Computed values

When BaCaP₄O₁₂ (P2₁/c) (absolute temperature 300 K) is calculated with r2SCAN, the κph is 1.1 W/m·K, the isotopically pure lattice thermal conductivity is 1.1 W/m·K, the polycrystalline lattice thermal conductivity (100 nm grain size) is 1.0 W/m·K, the lattice thermal diffusivity is 0.59 mm²/s and the anharmonic linewidth/frequency (heat-capacity-weighted, %) is 2.4. We ran r2SCAN on BaGaSnH (P3m1) (at 600 K) and found that its κph is 3.0 W/m·K, its polycrystalline lattice thermal conductivity (100 nm grain size) is 2.5 W/m·K, its lattice thermal diffusivity is 1.9 mm²/s and its anharmonic linewidth/frequency (heat-capacity-weighted, %) is 4.1. We ran r2SCAN on BaSeO4 (P21/c) (at 300 K) and found that its κph is 1.5 W/m·K, its isotopically pure lattice thermal conductivity is 1.5 W/m·K, its polycrystalline lattice thermal conductivity (100 nm grain size) is 1.3 W/m·K, its lattice thermal diffusivity is 0.78 mm²/s and its anharmonic linewidth/frequency (heat-capacity-weighted, %) is 2.8. We ran r2SCAN on K2SrP2O6 (C2/m) (at 300 K) and found that its κph is 1.9 W/m·K, its isotopically pure lattice thermal conductivity is 1.9 W/m·K, its polycrystalline lattice thermal conductivity (100 nm grain size) is 1.7 W/m·K, its lattice thermal diffusivity is 0.99 mm²/s and its anharmonic linewidth/frequency (heat-capacity-weighted, %) is 3.3. Experimentally, Ca4YO(BO3)3 (Cm) has a thermal conductivity of 3.01 W/(m K) (single crystal, along Z, 293 K, along dielectric axis Z) and a thermal conductivity of 2.6 W/(m K) (single crystal, along X, 293 K, along dielectric axis X). We ran r2SCAN on Ca₄YO(BO₃)₃ (Cm) (absolute temperature 300 K) and found that its lattice thermal conductivity along the a axis is 1.8 W/m·K and its lattice part of the thermal conductivity along c is 2.4 W/m·K. When eldfellite-type NaV(SO₄)₂ (absolute temperature 300 K) is calculated with r2SCAN+U, the lattice thermal conductivity along the a axis is 2.0 W/m·K, the lattice thermal conductivity along [010] is 3.6 W/m·K and the lattice part of the thermal conductivity along c is 1.1 W/m·K. We ran r2SCAN+U on CrNb₃(PO₄)₆ (R3) (absolute temperature 300 K) and found that its lattice thermal conductivity along the a axis is 2.0 W/m·K, its lattice thermal conductivity along [010] is 2.0 W/m·K and its lattice part of the thermal conductivity along c is 1.7 W/m·K. When CaTa₂O₆ (P4₂/mnm) (absolute temperature 300 K) is calculated with r2SCAN, the lattice thermal conductivity along the a axis is 4.2 W/m·K and the lattice thermal conductivity along [010] is 4.2 W/m·K.